## Si(100)-(2×1), with one Cl on each dimer atom, etch step (*Si)2(*SiCl)GeCl + Cl2(g) → (*Si)2GeCl2 + *SiCl2 (Cl2 breaking the Ge-Si dimer bond; Ge in place of the reacting Si atom), 1.18 nm² cell
HSE06-D3(BJ)//r2SCAN+rVV10 with a ωB97M-V cluster correction results
remark: not checked against measurements
binding energy of the reactant on the surface before reaction (negative if bound): -0.19 eV
reaction energy ΔEr from the isolated reactants to the product: -1.42 eV